First-principles data

crystal & space group & method & result \\
\hline
Sc$_{4}$Se$_{3}$SCl$_{4}$ & P2/c & r2SCAN+D4 & bulk modulus 29 GPa \\
RbSc$_{22}$C$_{17}$ & P$\bar{1}$ & r2SCAN meta-GGA & formation energy -0.53 eV atom⁻¹ \\
ZnAl$_{4}$Se$_{3}$ & Pmn2$_{1}$ & r2SCAN+rVV10 & bulk modulus 49 GPa \\
Ag2HgGeTe3Se & Cm & HSE06 hybrid DFT & calculated smallest direct band-gap energy E$_{g}$,dir 0.52 eV; calculated E$_{g}$^SOC 0.35 eV \\